DFT results

PBEsol ΔSCF on r²SCAN+rVV10 geometries run on clean (0001) surface of cobalt, surface Co atom (bonded to 9 Co, and to 2 C of the adsorbate; 0.1 Å above the adsorbate-free surface's top heavy atom; one of 2 alike) beside reacted PhSH (split into C6H5S (on Co) and H (on Co)), coverage 1.19 per nm² (remark: its lab check passed, but had no case like this; other products may be lower; about the mean of a spin-split line) finished: cobalt 2p3/2 core-electron binding energy shift (ΔCEBE) from the same level in the substrate = -0.12 eV
ωB97M-V//PBE0-D3(BJ) run on gas-phase reaction Al(N(CH3)2)I2 → Al(N(CH3)2)I + I (remark: not checked against measurements) finished: enthalpy of reaction at 298 K = 339.1 kJ mol⁻¹
CCSD(T)//ωB97X-D3(BJ) run on gas-phase negative ion formation via e⁻ + SeO(OH)2 → Se(OH)2⁻ + O (remark: not checked against measurements) finished: thermochemical reaction threshold ΔE(0 K) = 3.50 eV
r²SCAN+rVV10 run on benzaldehyde adsorbed on amorphous Si2N2O with 1.7 NH2, 3.4 OH and 3.4 NH per nm², coverage 0.85 per nm², intact (remark: one small patch, and a learned potential made the glass; the surface is metastable, as it has a lower form) finished: E_def(surface) = 0.07 eV, adsorbate contribution to the deformation energy = 0.02 eV, interaction energy between the deformed adsorbate and the deformed surface = -0.99 eV, E_ads,nl (nonlocal dispersion part of the adsorption energy) = -0.39 eV
DFT-r2SCAN run on 4H-carborundum, Tc replacing Si (Tc_Si), on the quasi-cubic site of Si, net spin 2 μB at charge +1 and 1 μB at charge 0 (remark: such barriers missed their lab check, and real ones can be far lower) finished: classical electron-capture energy barrier from the crossing of the configuration-coordinate curves, initial charge +1 = 1.38 eV, ΔE_b for e⁻ capture (Marcus), initial charge state +1 = 1.00 eV, classical activation energy for hole capture at charge 0, from the CC diagram = 1.26 eV, hole capture barrier from Marcus theory (initial charge state 0) = 1.39 eV
ωB97M-V//ωB97X-D3(BJ) run on gas-phase reaction between MoO2I2 and SiH4 yielding the addition product MoH(O)(SiH3O)I2 (remark: not checked against measurements) finished: ΔH_rxn at 298 K = -68.6 kJ mol⁻¹, ΔG_rxn (100 °C, 1 bar) = -19.1 kJ mol⁻¹, ΔG_rxn (200 °C, 1 bar) = -5.1 kJ mol⁻¹, ΔG_rxn (300 °C, 1 bar) = 8.8 kJ mol⁻¹, ΔG_rxn (400 °C, 1 bar) = 22.6 kJ mol⁻¹
PBEsol on r²SCAN+rVV10 geometries run on SrHfO3-based perovskite alloy with 1 Sc on the Hf sublattice and 1 F on the O sublattice per 8 formula units, lowest arrangement found, stress-free, space group P1, pseudocubic axes a ≤ b ≤ c (remark: this method missed its lab check) finished: clamped-ion permittivity ε_∞,a = 4.38, ion-clamped dielectric constant along b = 4.28, high-frequency dielectric constant along c = 4.39
r²SCAN+rVV10//rev-vdW-DF2 run on dissociation of adsorbed CpH into adsorbed Cp and H on the Al-terminated Al3Ta(110) surface (remark: not checked against measurements) finished: ΔE_rxn (species adsorbed separately) = -0.15 eV